At the r2SCAN level, a Ga atom (bonded to 4 O; 3.72 Å from the defect) at an O vacancy (charge 0; the missing O was bonded to 1 Ga and 3 Zn; nearest metals Ga at 1.5 Å, Zn at 1.5 Å, Zn at 2.6 Å, Zn at 2.7 Å and Ga at 3.6 Å) in am-InGaZnO4 (remark: such values missed their lab check; a learned potential made the glass) shows a ⁷¹Ga quadrupolar coupling constant C_Q of 8.6 MHz and an electric-field-gradient (EFG) asymmetry η of 0.67.